DFT results

EuPd2Ge [Pnma] | r2SCAN | first-neighbor distance r(Pd–Ge) 2.55 Å | first-neighbor distance r(Eu–Pd) 3.03 Å
monoclinic SnScF7 [P2_1/c] | r2SCAN | F 2p PDOS per atom integrated over occupied states 5.6 | F 2p-band center vs. VBM (occupied states) -1.57 eV
K3NpO4(O2) [P21/c] | r2SCAN | average K Bader charge 0.86 e | average Np Bader charge 2.88 e | average O Bader charge -0.91 e
LaPt2GaSi [P4/nmm] | r2SCAN | density of states at the Fermi level with spin-orbit coupling 0.56 per eV per atom
LaMgZn2Ga2 [P-3m1] | r2SCAN | Im ε_inter at ħω = 0.5 eV 39 | Im ε_inter at ħω = 0.75 eV 21 | Im ε_inter at ħω = 1 eV 21 | Im ε_inter at ħω = 1.25 eV 32 | Im ε_inter at ħω = 1.5 eV 28 | Im ε_inter at ħω = 2 eV 28
BaSnBi2 [Cmcm] | r2SCAN+rVV10 | bandgap calculated with spin–orbit coupling (SOC) 0.00 eV
orthorhombic BaCu2(PO4)2·H2O [P2_12_12_1] | r2SCAN+U | formation energy from the elements -2.07 eV per atom
NiV2Se5 [Cmcm] | r2SCAN+rVV10 | mean Ni Bader volume 11.8 Å^3 | mean V Bader volume 9.5 Å^3 | mean Se Bader volume 26.2 Å^3